W(110), with half a layer of O in threefold hollows (2×1), surface W atom (bonded to 2 O and 10 W, and to Zn of the adsorbate; 1.2 Å below the adsorbate-free surface's top heavy atom) beside the adsorbed product of the step ZnEt2 → ZnEt* + Et*, coverage 0.88 per nm² | PBEsol ΔSCF on r2SCAN+rVV10 geometries (remark: its lab check passed, but had no case like this; the product may have lower forms) | binding energy of the W 4f7/2 photoemission line (zero at the Fermi level, calibrated using one measured line): 31.67 eV | W 4f7/2 core-level shift with respect to the substrate line: 0.28 eV
pristine rhodium (111) substrate, W atom (in F4W; bonded to 4 F, and to Rh of the surface) of the adsorbed product of the step WF5* → WF4* + F* (earlier: WF6 dissociates at its bond to F), surface concentration Γ = 1.01 nm⁻² | PBEsol ΔSCF on r2SCAN+rVV10 geometries (remark: its lab check passed, but had no case like this; its calibration, in a metal, may not carry over; the product may have lower forms; less sure for a transition metal in a compound) | binding energy of the W 4f7/2 photoemission line (zero at the Fermi level, calibrated using one measured line): 33.92 eV
bare (101̄0) face of GaN, W atom (in C6O5W; bonded to 6 C, and to Ga of the surface) of reacted W(CO)6 (split into C6O5W (on Ga and N) and O (on Ga)), surface concentration Γ = 1.01 nm⁻² | r2SCAN ΔSCF on r2SCAN+rVV10 geometries (remark: its lab check passed, but had no case like this; its calibration, in a metal, may not carry over; other products may be lower; less sure for a transition metal in a compound) | BE(W 4f7/2) relative to E_vac of the surface prior to adsorption (single-line experimental calibration): 36.71 eV